compound; symmetry; system; method; remark; result
cubic ordered Cs₀.₅K₀.₅Br; Fm3̄m, cubic; -; DFT-LDA; -; "lowest optical phonon frequency at Γ (imaginary shown as negative) 78.29 1/cm; orientationally averaged electronic relative permittivity ε_r,∞ 3.266; long-wavelength refractive index n_∞ averaged over polarisation directions 1.807; Δn (n_e − n_o) 0.000"
chalcopyrite zinc germanium phosphide; -; -1% biaxial strain in the (110) plane; SevenNet-0 (machine-learned potential); -; lowest optical phonon frequency at Γ (imaginary shown as negative) 87.52 1/cm
MnSiO3; R-3; on the lattice of MnGeO3; DFT (PBEsol); -; lowest optical phonon frequency at Γ (imaginary shown as negative) 129.2 1/cm
211 MAX phase vanadium aluminum carbide; -; -3% uniaxial strain along [11-20], other dimensions held; PET-MAD-S 1.6 (machine-learned potential); -; lowest optical phonon frequency at Γ (imaginary shown as negative) 109.2 1/cm
tetragonal ordered CaGe₀.₅Si₀.₅N₂; I4̄, tetragonal; -; DFT (PBEsol); -; "lowest optical phonon frequency at Γ (imaginary shown as negative) 148.8 1/cm; orientationally averaged electronic relative permittivity ε_r,∞ 5.379; long-wavelength refractive index n_∞ averaged over polarisation directions 2.319; Δn (n_e − n_o) -0.055"
tetragonal Zr₂HfSiO₈; I4̄2m, tetragonal; -; DFT (PBEsol); -; "lowest optical phonon frequency at Γ (imaginary shown as negative) 126.8 1/cm; orientationally averaged electronic relative permittivity ε_r,∞ 4.940; long-wavelength refractive index n_∞ averaged over polarisation directions 2.223; Δn (n_e − n_o) -0.083"
trigonal RuNb₂; P3̄m1, trigonal; -; DFT (r2SCAN); -; lowest optical phonon frequency at Γ (imaginary shown as negative) 172.4 1/cm
trigonal SrBa₂As₂; P3̄m1, trigonal; -0.75% biaxial strain in the (0001) plane; DFT (PBEsol); -; lowest optical phonon frequency at Γ (imaginary shown as negative) 69.62 1/cm
Cs3ClI2; P-3m1; -; DFT (PBEsol); -; "lowest optical phonon frequency at Γ (imaginary shown as negative) 34.03 1/cm; orientationally averaged electronic relative permittivity ε_r,∞ 2.792; long-wavelength refractive index n_∞ averaged over polarisation directions 1.671; Δn (n_e − n_o) 0.001"
rhombohedral Ga₂B₂As₃Sb; R3m, rhombohedral; -; DFT (r2SCAN); -; lowest optical phonon frequency at Γ (imaginary shown as negative) 57.05 1/cm
rhombohedral ScLiSeTe; R3m, rhombohedral; -; DFT (PBEsol); -; lowest optical phonon frequency at Γ (imaginary shown as negative) 108.2 1/cm
hexagonal TaHfCSb; P6₃mc, hexagonal; -; hybrid DFT (HSE06); -; lowest optical phonon frequency at Γ (imaginary shown as negative) 68.51 1/cm
monoclinic Ga₂InBP₄; Pm, monoclinic; -; MACE-MPA-0 (machine-learned potential); -; lowest optical phonon frequency at Γ (imaginary shown as negative) 63.10 1/cm
orthorhombic ordered BaS₀.₂₅Se₀.₇₅; Cmmm, orthorhombic; +2.4% biaxial strain in the (100) plane, other dimensions held; DFT (r2SCAN); -; "lowest optical phonon frequency at Γ (imaginary shown as negative) 56.08 1/cm; orientationally averaged electronic relative permittivity ε_r,∞ 4.566; long-wavelength refractive index n_∞ averaged over polarisation directions 2.137"
V3B4; Immm; -; PET-OMat-S (machine-learned potential); -; lowest optical phonon frequency at Γ (imaginary shown as negative) 245.8 1/cm
trigonal Sn₂Ni₂ScLa; P3̄m1, trigonal; at 1 GPa; DFT (r2SCAN); -; lowest optical phonon frequency at Γ (imaginary shown as negative) 91.96 1/cm
Ru2Al3; I4/mmm; -4.5% biaxial strain in the (110) plane; DFT (r2SCAN); -; lowest optical phonon frequency at Γ (imaginary shown as negative) 138.0 1/cm
trigonal Cd₂OS; P3m1, trigonal; at 1.5 GPa; SevenNet-l3i5 (machine-learned potential); -; lowest optical phonon frequency at Γ (imaginary shown as negative) 40.93 1/cm
rhombohedral ordered InAs₀.₆Sb₀.₄; R3m, rhombohedral; -; PET-OMAD-S (machine-learned potential); -; "lowest optical phonon frequency at Γ (imaginary shown as negative) 24.88 1/cm; κ_l,avg (300 K) 8.205 W/(m·K); κ_L (⊥ c, 300 K) 8.598 W/(m·K); κ_L,c(300 K) 7.420 W/(m·K); average κ_L at 300 K (isotopically pure) 8.228 W/(m·K)"
CrNi2Ag; P4/mmm; at 2.5 GPa; MACE-MPA-0 (machine-learned potential); -; lowest optical phonon frequency at Γ (imaginary shown as negative) 95.18 1/cm
orthorhombic InIr₂Y₂; Immm, orthorhombic; -; DFT (r2SCAN); -; lowest optical phonon frequency at Γ (imaginary shown as negative) 81.40 1/cm
trigonal ordered In₀.₂₅Ga₀.₇₅P₀.₅Sb₀.₅; P3m1, trigonal; -; DFT (PBEsol); -; lowest optical phonon frequency at Γ (imaginary shown as negative) 36.21 1/cm
orthorhombic VTa₅; Cmmm, orthorhombic; -; DFT (PBEsol); -; "lowest optical phonon frequency at Γ (imaginary shown as negative) 82.21 1/cm; e-ph coupling constant 1.021; electron MFP at 300 K 2.681 nm"
monoclinic palladium diphosphide; C2/c, monoclinic; -; DFT (r2SCAN); -; "lowest optical phonon frequency at Γ (imaginary shown as negative) 120.8 1/cm; κ_l,avg (300 K) 40.27 W/(m·K); average κ_L at 300 K (isotopically pure) 43.25 W/(m·K)"
tetragonal Al₅CuRh₄; P4/mmm, tetragonal; -; PET-OMat-S (machine-learned potential); -; lowest optical phonon frequency at Γ (imaginary shown as negative) 72.92 1/cm
trigonal Ge₅SnS₅Te; P3m1, trigonal; -; MACE-MPA-0 (machine-learned potential); doubtful: it relaxed to a cell whose proportions differ from the given one's by over 8%; lowest optical phonon frequency at Γ (imaginary shown as negative) 25.20 1/cm
Pb3SnSeTe3; P4/mmm; -; DFT (r2SCAN); -; lowest optical phonon frequency at Γ (imaginary shown as negative) -51.54 1/cm
wurtzite-derived beryllium silicon nitride; -; at 5 GPa; DFT (PBEsol); -; "lowest optical phonon frequency at Γ (imaginary shown as negative) 287.3 1/cm; orientationally averaged electronic relative permittivity ε_r,∞ 4.586; long-wavelength refractive index n_∞ averaged over polarisation directions 2.142"
hexagonal ZnSrSi; P6₃/mmc, hexagonal; -; HISS; -; lowest optical phonon frequency at Γ (imaginary shown as negative) 91.77 1/cm
monoclinic HfZnSiO₅; C2/c, monoclinic; -; DFT (r2SCAN); -; "lowest optical phonon frequency at Γ (imaginary shown as negative) -114.6 1/cm; orientationally averaged electronic relative permittivity ε_r,∞ 3.320; long-wavelength refractive index n_∞ averaged over polarisation directions 1.822"
chalcopyrite copper indium sulfide; -; +3% biaxial strain in the (001) plane, other dimensions held; PET-MAD-S 1.6 (machine-learned potential); -; lowest optical phonon frequency at Γ (imaginary shown as negative) 66.86 1/cm
tetragonal ZnAg₂F₄; I4̄, tetragonal; -; SevenNet-0 (machine-learned potential); -; lowest optical phonon frequency at Γ (imaginary shown as negative) 26.53 1/cm